Calculated properties

HfSi5C6 (space group R3, rhombohedral), +1.5% biaxial strain parallel to (0001)
functional: GFN1-xTB (tight binding)
volume: 12.3 Å^3/atom